First-principles data

r²SCAN ΔSCF on r²SCAN+rVV10 geometries gives a surface Ni atom (bonded to H and 4 Si, and to Si of the adsorbate; 0.2 Å above the adsorbate-free surface's top heavy atom) beside intact adsorbed SiH3(NEt2) on bare NiSi(010), in the setting Pnma, whose b is the shortest axis (coverage 0.89 per nm²) (remark: its lab check passed, but had no case like this; the thin slab distorts; the surface is metastable, as it has a lower form; its calibration, in a metal, may not carry over) a Ni 2p3/2 core-level binding energy (CLBE, Fermi-level reference, aligned to one measured peak) of 853.77 eV.